Computed values

formula & space group & system & functional & remark & result \\
\hline
Ga3N2As & P3m1 & under biaxial strain of -1% in the (10-10) plane & mBEEF & - & N(E) within ~0.4 eV of E_F 0.074 states/eV per atom \\
Cu4Sn & I4/m & - & GGA-PBEsol & - & N(E) within ~0.4 eV of E_F 0.262 states/eV per atom; highest Gamma-point phonon wavenumber of the calculated cell 210.4 cm-1 \\
Co2WSi2 & Fmmm & - & mBEEF & - & N(E) within ~0.4 eV of E_F 0.619 states/eV per atom \\
Ta5Co & P2/m & - & DFT-LDA & - & N(E) within ~0.4 eV of E_F 0.875 states/eV per atom; degree of spin polarisation around E_F 0.44 %; highest spin magnetic moment among all atomic sites 0.548 μ_B \\
TaWMo2Si8 & Pmmm & - & r²SCAN & - & N(E) within ~0.4 eV of E_F 0.202 states/eV per atom \\
ordered Ta0.75Nb0.25AsS & Pm & - & HSE03 & - & N(E) within ~0.4 eV of E_F 0.493 states/eV per atom \\
ordered Mg0.5Cd0.5B2 & Pmmm & - & r²SCAN+D4 & - & N(E) within ~0.4 eV of E_F 0.194 states/eV per atom \\
ScTiRe4 & F-43m & - & r²SCAN & - & N(E) within ~0.4 eV of E_F 0.856 states/eV per atom; highest Gamma-point phonon wavenumber of the calculated cell 271.4 cm-1 \\
Ag2CdSe4 & I4_1/a & under 2 GPa & r²SCAN+rVV10 & doubtful: the cell's symmetry or starting geometry may have kept it from a lower structure & N(E) within ~0.4 eV of E_F 0.318 states/eV per atom \\
SrZnInCdGa & C2 & - & r²SCAN+rVV10+SOC & - & N(E) within ~0.4 eV of E_F 0.388 states/eV per atom; ΔH_mix relative to SrZnInGa2 (Imm2) and SrZnInCd2 (Imm2) 36.07 meV per atom \\
ordered Hf0.25Zr0.25Ti0.5TaGe & Amm2 & under 16 GPa & r²SCAN & - & N(E) within ~0.4 eV of E_F 0.475 states/eV per atom \\
Zr8FeNi3 & P422 & - & r²SCAN & - & N(E) within ~0.4 eV of E_F 1.107 states/eV per atom; highest Gamma-point phonon wavenumber of the calculated cell 218.8 cm-1; ΔH_mix relative to Zr2Ni (I4/mcm) and Zr2Fe (I4/mcm) 8.516 meV per atom \\
HfZr5C3N3 & P3m1 & - & HSE & - & N(E) within ~0.4 eV of E_F 0.189 states/eV per atom \\
V2AlZn5 & C222 & - & PBEsol+SOC & - & N(E) within ~0.4 eV of E_F 0.735 states/eV per atom; highest spin magnetic moment among all atomic sites 1.760 μ_B; magnitude of the largest atomic orbital magnetic moment 0.029 μ_B \\
Lu2ZnIn & P4/mmm & - & r²SCAN & - & N(E) within ~0.4 eV of E_F 0.536 states/eV per atom; highest Gamma-point phonon wavenumber of the calculated cell 158.3 cm-1 \\
In3Al3As2N3Sb & Cm & - & HSE & - & N(E) within ~0.4 eV of E_F 0.072 states/eV per atom \\